DFT results

DFT-r2SCAN gives Ag4CdHgSn2S4Se4 (P1) (at 2 GPa) a cell volume per atom of 25.2 Å³/atom.